DFT-r2SCAN predicts that Ptᵢ diffusion in zinc blende ZnS (space group F4̄3m) (path: the lowest for long-range travel, charge 0) (remark: not checked against measurements) has a lowest principal value of the saddle's elastic dipole less the ground state's orientation average (positive if it expands the crystal) of -6.1 eV, a middle principal value of the saddle's elastic dipole less the ground state's orientation average (positive if it expands the crystal) of -2.6 eV and a highest principal value of the saddle's elastic dipole less the ground state's orientation average (positive if it expands the crystal) of 3.5 eV.

DFT-PBEsol gives vacancy-mediated Cu diffusion on the Zr sublattice in rock salt ZrN (space group Fm3̄m) (path: the lowest for long-range travel) (remark: not checked against measurements) a lowest principal value of the saddle's elastic dipole less the ground state's orientation average (positive if it expands the crystal) of -5.3 eV, a middle principal value of the saddle's elastic dipole less the ground state's orientation average (positive if it expands the crystal) of 2.2 eV and a highest principal value of the saddle's elastic dipole less the ground state's orientation average (positive if it expands the crystal) of 13.9 eV.

DFT-r2SCAN gives Agᵢ diffusion in sinoite (Si₂N₂O) (path: the lowest for long-range travel along one line, charge 0) (remark: the supercell may bias an open shell's anisotropy; not checked against measurements) a lowest principal value of the saddle's elastic dipole less the ground state's orientation average (positive if it expands the crystal) of -3.0 eV, a middle principal value of the saddle's elastic dipole less the ground state's orientation average (positive if it expands the crystal) of 1.4 eV and a highest principal value of the saddle's elastic dipole less the ground state's orientation average (positive if it expands the crystal) of 3.5 eV.

DFT-HSE06 gives Cuᵢ diffusion in sphalerite-type CdTe (path: the lowest for long-range travel, charge +1) (remark: a rival form or path lies close; not checked against measurements) a lowest principal value of the saddle's elastic dipole less the ground state's orientation average (positive if it expands the crystal) of -2.0 eV, a middle principal value of the saddle's elastic dipole less the ground state's orientation average (positive if it expands the crystal) of -1.9 eV and a highest principal value of the saddle's elastic dipole less the ground state's orientation average (positive if it expands the crystal) of 0.8 eV.

DFT-PBEsol predicts that Al migration by the interstitial mechanism in cubic BAs (space group F-43m) (path: the lowest for long-range travel, charge +3) (remark: not checked against measurements) has a lowest principal value of the saddle's elastic dipole less the ground state's orientation average (positive if it expands the crystal) of -2.3 eV, a middle principal value of the saddle's elastic dipole less the ground state's orientation average (positive if it expands the crystal) of 6.4 eV and a highest principal value of the saddle's elastic dipole less the ground state's orientation average (positive if it expands the crystal) of 6.4 eV.

DD-r²SCAN gives Sn migration by the interstitial mechanism in CaF2 (space group Fm-3m) (path: the lowest for long-range travel, charge 0) (remark: depends on the cell's size; a rival form or path lies close; not checked against measurements) a lowest principal value of the saddle's elastic dipole less the ground state's orientation average (positive if it expands the crystal) of -3.5 eV, a middle principal value of the saddle's elastic dipole less the ground state's orientation average (positive if it expands the crystal) of 0.1 eV and a highest principal value of the saddle's elastic dipole less the ground state's orientation average (positive if it expands the crystal) of 15.6 eV.

DFT-r2SCAN gives vacancy-mediated In diffusion on the Y sublattice in cubic Y₂O₃ (space group Ia3̄) (path: the lowest for long-range travel, charge -3) (remark: a rival form or path lies close; not checked against measurements) a lowest principal value of the saddle's elastic dipole less the ground state's orientation average (positive if it expands the crystal) of -10.2 eV, a middle principal value of the saddle's elastic dipole less the ground state's orientation average (positive if it expands the crystal) of -1.0 eV and a highest principal value of the saddle's elastic dipole less the ground state's orientation average (positive if it expands the crystal) of 10.2 eV.

DFT-r2SCAN gives Mn migration by the interstitial mechanism in HfSiO4 (space group I41/amd) (path: the lowest for long-range travel along one line, charge +3) (remark: the supercell may bias an open shell's anisotropy; not checked against measurements) a lowest principal value of the saddle's elastic dipole less the ground state's orientation average (positive if it expands the crystal) of -2.8 eV, a middle principal value of the saddle's elastic dipole less the ground state's orientation average (positive if it expands the crystal) of 1.3 eV and a highest principal value of the saddle's elastic dipole less the ground state's orientation average (positive if it expands the crystal) of 3.5 eV.

DFT-PBEsol predicts that Pd migration by the interstitial mechanism in rutile GeO2 (space group P42/mnm) (path: the lowest for long-range travel along one line, charge +2) (remark: not checked against measurements) has a lowest principal value of the saddle's elastic dipole less the ground state's orientation average (positive if it expands the crystal) of -2.9 eV, a middle principal value of the saddle's elastic dipole less the ground state's orientation average (positive if it expands the crystal) of 0.4 eV and a highest principal value of the saddle's elastic dipole less the ground state's orientation average (positive if it expands the crystal) of 0.4 eV.

DFT-HSE06 predicts that Cᵢ diffusion in rhombohedral LaAlO₃ (space group R3̄c) (path: the lowest for long-range travel, charge -2) (remark: rough, as the host's stress is far from linear; a rival form or path lies close; not checked against measurements) has a lowest principal value of the saddle's elastic dipole less the ground state's orientation average (positive if it expands the crystal) of -3.5 eV, a middle principal value of the saddle's elastic dipole less the ground state's orientation average (positive if it expands the crystal) of 4.7 eV and a highest principal value of the saddle's elastic dipole less the ground state's orientation average (positive if it expands the crystal) of 16.2 eV.

DFT-r2SCAN predicts that S migration by the interstitial mechanism in wurtzite ZnO (space group P63mc) (path: the lowest for long-range travel, charge 0) (remark: a rival form or path lies close; not checked against measurements) has a lowest principal value of the saddle's elastic dipole less the ground state's orientation average (positive if it expands the crystal) of -2.8 eV, a middle principal value of the saddle's elastic dipole less the ground state's orientation average (positive if it expands the crystal) of -2.2 eV and a highest principal value of the saddle's elastic dipole less the ground state's orientation average (positive if it expands the crystal) of 5.7 eV.

DFT-PBEsol gives Be migration by the vacancy mechanism in BN (space group F-43m) (path: the lowest for long-range travel, on B's site, paired with a vacancy of B, charge -4) (remark: the pair may not be bound; not checked against measurements) a lowest principal value of the saddle's elastic dipole less the ground state's orientation average (positive if it expands the crystal) of -6.2 eV, a middle principal value of the saddle's elastic dipole less the ground state's orientation average (positive if it expands the crystal) of -1.9 eV and a highest principal value of the saddle's elastic dipole less the ground state's orientation average (positive if it expands the crystal) of 13.2 eV.